Computed values

Task: estimate the transition-state theory on optB88-vdW//r2SCAN+rVV10 result for the reaction Mo(C6H6)2 → C12H11Mo* + H* (by C-H scission) at a full inhibitor layer of butanethiol (bound by BuSH → C4H9* + S* + ½ H2; 2.7 per nm²), less one molecule per cell, on bare (110) face of tungsten (1.48 nm² cell, gas at 10 Pa) (remark: not checked against measurements; a higher saddle may lie on the way; a spectator ligand has slipped on or left its metal; a structure isn't fully relaxed; an unconfirmed saddle; the inhibitors move aside, over an unknown barrier; with estimated vibrations).
Answer: log10 of the reaction probability at 250 °C 0.0

Q: What does transition-state theory with Eckart tunneling on ωB97M-V//ωB97X-D3(BJ) give for the gas-phase protolysis Ni(CH2CHCH2)Cp + CH3OH → Ni(CH2CHCH2)(CH3O) + CpH (remark: this method missed its lab check on rates)?
A: The log10 of the ratio of reaction rate to collision rate at 100 °C in the high-pressure limit is -18.0, the log10 of the ratio of reaction rate to collision rate at 200 °C in the high-pressure limit is -14.8, the log10 of the ratio of reaction rate to collision rate at 300 °C in the high-pressure limit is -13.1 and the log10 of the ratio of reaction rate to collision rate at 400 °C in the high-pressure limit is -11.9.